Computed values

| Crystal | Space group | Theory | Theoretical width of the forbidden gap in the insulating spin sub-band [eV] |
|---|---|---|---|
| As<sub>3</sub>Co<sub>3</sub>NiS<sub>5</sub> | R3 | r²SCAN | 1.32 |
| 6H-barium ruthenate | P6<sub>3</sub>/mmc | r²SCAN | 1.00 |